Calculated properties

[LDA] In2GaAlSb4 in P3m1, (11-20) surface, 4.5 Å film: E_vac − E_VBM = 5.20 eV
[r2SCAN+D3(BJ)] CdI₂, 2D sheet: E_vac − E_VBM = 6.75 eV